Simulation summary

We ran LDA on an SnS-type monolayer of PbGeTe2 (Ge and Te above, Pb and Te below) (in a form with no polar shift, on the polar form's lattice) (remark: not checked against measurements) and found that its energy difference ΔE relative to the polar phase is 48.99 meV per 4-atom cell.